Computed values

Formula & Symmetry & Functional & Result \\
\hline
CoGeIrO6 & P-31c & r2SCAN+U & formation energy -1.25 eV per atom \\
ordered CdSnSb0.5As1.5 & C2 & r2SCAN+rVV10 & elastic constant (C46) 0.2 GPa \\
Y4BiSb2Se & P2/m & r2SCAN+rVV10 & volume 28.5 Å³ per atom \\
Mg2PdAl3 & R-3m & r²SCAN & absorption of a small sphere in water (400 to 700 nm) 11 μm²/μm³; absorption of a small sphere in water (700 to 1350 nm) 3.1 μm²/μm³ \\
Ra2FePuO6 & Fm-3m & r2SCAN+U & sizes of spin moments (with spin-orbit coupling, Fe) 3.99 μB; sizes of spin moments (with spin-orbit coupling, Pu) 2.80 μB; net spin moment (with spin-orbit coupling) 7.83 μB per formula unit \\
CaLaAgFeO6 & P1 & r2SCAN+U & distance to the next valence band of its spin 0.14 eV \\
SrLa2Pd2 & P4/mbm & r²SCAN & interband ε2 (0.5 eV) 71; interband ε2 (0.75 eV) 44; interband ε2 (1 eV) 34; interband ε2 (1.25 eV) 25; interband ε2 (1.5 eV) 19; interband ε2 (2 eV) 16 \\
CaNiPd3O8 & R-3m & r2SCAN+U & mean electron effective mass 1.80 electron masses \\
Cr2FeCo9 & P4/mmm & r²SCAN & states at the Fermi level 0.84 per eV per atom \\
ordered MgHf0.5Zr0.5Rh2 & P4/mmm & r²SCAN & resistivity times mean free path along worst axis 28.7 ×10⁻¹⁶ Ω m² \\
CuInVO5 & P21/c & r²SCAN & hole mass (along b) 4.5 m_e \\
YScMg6 & P4/mmm & r²SCAN & field gradient Vzz (Y) -0.14 ×10²¹ V/m²; field gradient's asymmetry (Y) 0.00; field gradient Vzz (Sc) 0.37 ×10²¹ V/m²; field gradient's asymmetry (Sc) 0.00; quadrupole coupling size (Sc) 1.94 MHz; highest NQR line (Sc) 0.416 MHz \\
Ca3LaIn4 & R-3m & r²SCAN & bulk modulus 42 GPa \\
Nb2Cr3Al & R-3m & r²SCAN & volume 14.1 Å³ per atom \\
HfRh6As4 & P-6m2 & r²SCAN & interband ε2 (3 eV) 17; interband ε2 (5 eV) 10 \\
Bi2AuF12 & P-1 & r2SCAN+rVV10 & mean Bader charge (Bi) 2.97 e; mean Bader charge (Au) 1.35 e; mean Bader charge (F) -0.61 e \\